We ran DFT (r2SCAN) on rock-salt ScP (Fm-3m) and found that its elastic constant C11 is 228 GPa, its elastic constant C12 is 40.0 GPa and its elastic constant C44 is 57.3 GPa. We ran DFT (r2SCAN) on Zn2(PO4)F (C2/c) and found that its elastic constant C44 is 56.8 GPa, its elastic constant C55 is 43.2 GPa, its elastic constant C66 is 45.6 GPa, its elastic constant C15 is -4.0 GPa, its elastic constant C25 is -20.6 GPa and its elastic constant C35 is 0.0 GPa.